{"compound": "TaNb2MoS8", "space_group": "Pmm2", "system": "+1% uniaxial strain along [100]", "method": "r2SCAN+D3(BJ)", "longest distance from S to its first shell of neighbours [Å]": 2.475, "mean transverse strain [%]": -0.185}
{"compound": "beta-trilithium nitride", "space_group": "No. 194", "system": "+4.5% shear strain between [11-20] and [1-100]", "method": "HLE16", "hole mass (harmonic mean over directions) [m_e]": 1.186}
{"compound": "Zr2Ta3Cr", "space_group": "R-3m", "system": "-1.2% uniaxial strain along [1-100]", "method": "HSE06 hybrid DFT", "calculated band gap [eV]": 0.00}
{"compound": "Al10MgO16", "space_group": "No. 160", "system": "-1.6% uniaxial strain along [1-100]", "method": "rigid-ion Morse (force field)", "energy relative to the unstrained cell [meV/atom]": 2.019, "uniaxial stress, positive in tension [GPa]": -4.448}
{"compound": "HgZn5Ni8Ge2", "space_group": "No. 65", "system": "+2.4% biaxial strain in the (001) plane", "method": "r2SCAN meta-GGA", "volume [Å³ per atom]": 12.4}
{"compound": "CuCoBa2N2", "space_group": "No. 47", "method": "HSE06 hybrid DFT", "calculated band gap [eV]": 0.00}
{"compound": "Sr4Zn3Ga", "space_group": "Pmm2", "method": "DFT (PBEsol)", "density of states within about 0.2 eV of the Fermi level [states/eV per atom]": 0.877, "shear modulus (Hill average) [GPa]": 12.07, "Young's modulus (Hill average) [GPa]": 31.73, "Poisson's ratio (Hill average)": 0.314, "longitudinal speed of sound in a polycrystal [km/s]": 3.234, "transverse speed of sound in a polycrystal [km/s]": 1.682}
{"compound": "CoAu4Ni2Cu", "space_group": "P4mm", "method": "PET-OMat-S (machine-learned potential)", "formation energy [eV per atom]": 0.09}